DFT results

Interstitial Ta in MgZn7Se8 (space group F-43m) (an ordered alloy) was studied in r²SCAN, where its tantalum Bader net charge at a total defect charge of +5 equals 1.83 e, its tantalum Bader net charge at a total defect charge of +3 equals 1.49 e, its tantalum Bader net charge at a total defect charge of +2 equals 1.22 e and its tantalum Bader net charge at a total defect charge of +1 equals 1.11 e.